{"compound": "Nb3Co4Ge4", "space_group": "#71", "method": "optB86b-vdW", "electronic DOS in a window of about ±0.4 eV centered on the Fermi energy [states/eV per atom]": 0.713}
{"compound": "Cu2CdSiSe4", "space_group": "#40", "system": "keeping the Cu2CdSiS4 lattice", "method": "SCAN+rVV10", "electronic DOS in a window of about ±0.4 eV centered on the Fermi energy [states/eV per atom]": 0.201}
{"compound": "Ba3W2N6", "space_group": "#139", "method": "HSE", "electronic DOS in a window of about ±0.4 eV centered on the Fermi energy [states/eV per atom]": 0.077}
{"compound": "SnSi4C", "space_group": "#156", "system": "under biaxial strain of -2% in the (0001) plane", "method": "r2SCAN+rVV10", "electronic DOS in a window of about ±0.4 eV centered on the Fermi energy [states/eV per atom]": 0.219, "mean biaxial stress (tension positive) [GPa]": -3.093}
{"compound": "TaNb2Ni2Al7", "space_group": "#8", "method": "GGA-PBEsol", "electronic DOS in a window of about ±0.4 eV centered on the Fermi energy [states/eV per atom]": 0.613}
{"compound": "Zr4NiPd3P4", "space_group": "#42", "method": "r2SCAN+rVV10", "electronic DOS in a window of about ±0.4 eV centered on the Fermi energy [states/eV per atom]": 0.494}
{"compound": "V2Zr2Se7Te", "space_group": "#6", "system": "keeping the Hf2Zr2Se7Te lattice", "method": "rev-vdW-DF2", "electronic DOS in a window of about ±0.4 eV centered on the Fermi energy [states/eV per atom]": 0.605, "spin polarization near the Fermi level [%]": 72.28, "largest local magnetic moment (spin contribution) [μB]": 1.363}
{"compound": "Y4ZnPdAu2Al8", "space_group": "#8", "system": "uniaxial strain ∥ [001]: -3%", "method": "GGA-PBEsol", "electronic DOS in a window of about ±0.4 eV centered on the Fermi energy [states/eV per atom]": 0.363, "total energy per atom referenced to zero strain [meV per atom]": 8.632, "axial stress under uniaxial loading (tensile positive) [GPa]": -5.077}
{"compound": "WPt3Se8", "space_group": "#12", "method": "PBEsol+SOC", "electronic DOS in a window of about ±0.4 eV centered on the Fermi energy [states/eV per atom]": 0.389}
{"compound": "Pt2Al", "space_group": "Pmma", "system": "-3% biaxial strain in the (100) plane", "method": "HSE", "electronic DOS in a window of about ±0.4 eV centered on the Fermi energy [states/eV per atom]": 0.169}
{"compound": "MnAl3", "space_group": "P42/mnm", "system": "+0.8% biaxial strain in the (001) plane", "method": "GGA-PBEsol", "electronic DOS in a window of about ±0.4 eV centered on the Fermi energy [states/eV per atom]": 0.387, "spin polarization near the Fermi level [%]": 20.61, "largest local magnetic moment (spin contribution) [μB]": 0.971, "total energy per atom referenced to zero strain [meV per atom]": 0.841, "mean biaxial stress (tension positive) [GPa]": 1.180}
{"compound": "Ti8Ru3Ag", "space_group": "#123", "method": "HSE12s", "electronic DOS in a window of about ±0.4 eV centered on the Fermi energy [states/eV per atom]": 0.632}